a-InZnO (In:Zn = 5:1), In atom (bonded to 6 O at 2.08 to 2.31 Å), defect-free, melt-quenched sample 2 by r2SCAN with semicore states (remark: such values missed their lab check, which had only other elements; a learned potential made the glass) → ¹¹⁵In NMR quadrupolar coupling parameter C_Q -305 MHz
amorphous In-Ga-Zn-O (In:Ga:Zn = 10:1:1), In atom (bonded to 6 O; 3.76 Å from the defect) at interstitial H (charge -1; as H on metal; nearest metals In at 1.9 Å, In at 2.2 Å, In at 2.5 Å, In at 3.4 Å and In at 3.6 Å) by LAK on r2SCAN geometries (remark: such values missed their lab check, which had only other elements; a learned potential made the glass; usually not the lowest form at this charge; includes a lasting rearrangement of the glass) → ¹¹⁵In NMR quadrupolar coupling parameter C_Q -144 MHz
amorphous form of InGaZnO4, In atom (bonded to 5 O; to 6 O without the defect; 3.76 Å from the defect) at an O vacancy holding one H (charge -1; as H on metal; the missing O was bonded to 3 In and 1 Ga; nearest metals In at 2.1 Å, In at 2.3 Å, Ga at 2.4 Å, In at 2.6 Å and Ga at 3.7 Å) by LAK on r2SCAN geometries (remark: such values missed their lab check, which had only other elements; a learned potential made the glass; metals trap two of the electrons, and in HSE06 such forms are almost never as stable as charge +1) → ¹¹⁵In NMR quadrupolar coupling parameter C_Q 135 MHz
amorphous In-Ga-Zn oxide (In:Ga:Zn = 4:2:3), In atom (bonded to 4 O; to 5 O without the defect; 2.28 Å from the defect) at an O vacancy holding one H (charge -1; as H on metal; the missing O was bonded to 2 In and 2 Ga; nearest metals In at 1.5 Å, Zn at 1.7 Å, In at 2.3 Å, Ga at 2.8 Å and Ga at 3.7 Å) by LAK on r2SCAN geometries (remark: such values missed their lab check, which had only other elements; a learned potential made the glass; metals trap two of the electrons, and in HSE06 such forms are almost never as stable as charge +1) → ¹¹⁵In NMR quadrupolar coupling parameter C_Q -204 MHz
a-InGaO (In:Ga = 1:5), In atom (bonded to 5 O; 3.94 Å from the defect) at an O vacancy holding two H (charge +2; as one H on metal and a hydroxyl; the missing O was bonded to 1 In and 3 Ga; nearest metals Ga at 1.9 Å, Ga at 2.2 Å, Ga at 2.3 Å, In at 2.5 Å and Ga at 3.6 Å) by r²SCAN (remark: such values missed their lab check, which had only other elements; a learned potential made the glass) → ¹¹⁵In NMR quadrupolar coupling parameter C_Q 324 MHz, quadrupolar asymmetry 0.36
amorphous form of In2O3, In atom (bonded to 6 O; 3.66 Å from the defect) at an O vacancy holding one H (charge -1; as H on metal; the missing O was bonded to 3 In; nearest metals In at 1.4 Å, In at 1.9 Å, In at 2.3 Å, In at 3.1 Å and In at 3.8 Å) by r²SCAN (remark: such values missed their lab check, which had only other elements; a learned potential made the glass; metals trap two of the electrons, and in HSE06 such forms are almost never as stable as charge +1; the sign means little, as η is near 1) → ¹¹⁵In NMR quadrupolar coupling parameter C_Q 118 MHz, quadrupolar asymmetry 0.98
amorphous In-Ga-Zn-O (In:Ga:Zn = 4:1:1), In atom (bonded to 5 O; 2.59 Å from the defect) at interstitial H (charge +1; as a hydroxyl; nearest metals In at 2.6 Å, In at 2.6 Å, In at 2.7 Å, In at 3.2 Å and In at 3.5 Å) by LAK on r2SCAN geometries (remark: such values missed their lab check, which had only other elements; a learned potential made the glass; the structure isn't a minimum in HSE06) → ¹¹⁵In NMR quadrupolar coupling parameter C_Q 259 MHz
amorphous In-Ga-Zn-O (In:Ga:Zn = 3:1:1), In atom (bonded to 5 O; 3.90 Å from the defect) at interstitial H (charge -1; as H on metal; nearest metals In at 1.8 Å, Ga at 1.9 Å, In at 2.8 Å, In at 3.0 Å and In at 3.2 Å) by r²SCAN (remark: such values missed their lab check, which had only other elements; a learned potential made the glass; usually not the lowest form at this charge; the sign means little, as η is near 1) → ¹¹⁵In NMR quadrupolar coupling parameter C_Q -191 MHz, quadrupolar asymmetry 0.94
amorphous In-Ga-Zn oxide (In:Ga:Zn = 5:1:6), In atom (with a share of the trapped electrons; neighbours O at 2.12, 2.13 and 2.28 Å; nearest metal Zn at 2.59 Å; 2.67 Å from the defect) at interstitial H (charge -1; as a hydroxyl; nearest metals In at 2.6 Å, Zn at 2.6 Å, In at 2.7 Å, Zn at 2.7 Å and In at 2.8 Å) by HSE06 on r2SCAN geometries (remark: such values missed their lab check, which had only other elements; a learned potential made the glass; the structure isn't a minimum in HSE06; it may ionize in a larger cell; metals trap two of the electrons, and in HSE06 such forms are almost never as stable as charge +1) → ¹¹⁵In NMR quadrupolar coupling parameter C_Q -349 MHz, quadrupolar asymmetry 0.77
amorphous In-Ga-Zn-O (In:Ga:Zn = 3:1:2), In atom (bonded to 5 O at 2.06 to 2.30 Å), defect-free, melt-quenched sample 3 by HSE06 on r2SCAN geometries (remark: such values missed their lab check, which had only other elements; a learned potential made the glass) → ¹¹⁵In NMR quadrupolar coupling parameter C_Q 182 MHz
a-InZnO (In:Zn = 1:3), In atom (bonded to 6 O; 3.97 Å from the defect) at an O vacancy holding two H (charge +2; as one H on metal and a hydroxyl; the missing O was bonded to 1 In and 3 Zn; nearest metals Zn at 2.0 Å, Zn at 2.3 Å, Zn at 2.4 Å, In at 2.4 Å and Zn at 3.2 Å) by r²SCAN (remark: such values missed their lab check, which had only other elements; a learned potential made the glass) → ¹¹⁵In NMR quadrupolar coupling parameter C_Q -97 MHz, quadrupolar asymmetry 0.40
amorphous In-Ga-Zn-O (In:Ga:Zn = 1:1:2), In atom (bonded to 5 O; 2.96 Å from the defect) at interstitial H (charge -1; as a hydroxyl; nearest metals Ga at 2.4 Å, In at 2.7 Å, In at 2.8 Å, Zn at 3.0 Å and In at 3.0 Å) by r²SCAN (remark: such values missed their lab check, which had only other elements; a learned potential made the glass; it may ionize in a larger cell; metals trap two of the electrons, and in HSE06 such forms are almost never as stable as charge +1; includes a lasting rearrangement of the glass) → ¹¹⁵In NMR quadrupolar coupling parameter C_Q -219 MHz, quadrupolar asymmetry 0.52
a-InZnO (In:Zn = 1:1), In atom (bonded to 6 O; 3.81 Å from the defect) at interstitial H (charge -1; as H on metal; nearest metals In at 1.7 Å, In at 1.9 Å, In at 2.7 Å, In at 2.8 Å and In at 3.4 Å) by r²SCAN (remark: such values missed their lab check, which had only other elements; a learned potential made the glass; usually not the lowest form at this charge) → ¹¹⁵In NMR quadrupolar coupling parameter C_Q 244 MHz, quadrupolar asymmetry 0.25
amorphous In-Ga oxide (In:Ga = 1:2), In atom (bonded to 6 O at 2.07 to 2.53 Å), defect-free, quenched sample 1 by HSE06 on r2SCAN geometries (remark: such values missed their lab check, which had only other elements; a learned potential made the glass) → ¹¹⁵In NMR quadrupolar coupling parameter C_Q 255 MHz
amorphous In-Ga-Zn oxide (In:Ga:Zn = 5:1:3), In atom (bonded to 6 O; 2.57 Å from the defect) at an O vacancy holding two H (charge +2; as one H on metal and a hydroxyl; the missing O was bonded to 2 In and 1 Zn; nearest metals In at 2.0 Å, In at 2.1 Å, Zn at 2.3 Å, In at 3.2 Å and Zn at 3.3 Å) by HSE06 on r2SCAN geometries (remark: such values missed their lab check, which had only other elements; a learned potential made the glass) → ¹¹⁵In NMR quadrupolar coupling parameter C_Q -143 MHz
amorphous In-Ga-Zn-O (In:Ga:Zn = 3:2:1), In atom (with a share of the trapped electrons; neighbours O at 2.04, 2.21, 2.39 and 2.39 Å; H at 1.89 Å; nearest metal Ga at 2.68 Å; 1.74 Å from the defect) at an O vacancy holding one H (charge -1; as H on metal; the missing O was bonded to 3 In and 1 Ga; nearest metals Ga at 1.6 Å, In at 1.7 Å, In at 2.3 Å, In at 2.5 Å and Ga at 3.7 Å) by LAK on r2SCAN geometries (remark: such values missed their lab check, which had only other elements; a learned potential made the glass; it may ionize in a larger cell; metals trap two of the electrons, and in HSE06 such forms are almost never as stable as charge +1; the sign means little, as η is near 1) → ¹¹⁵In NMR quadrupolar coupling parameter C_Q 229 MHz, quadrupolar asymmetry 0.90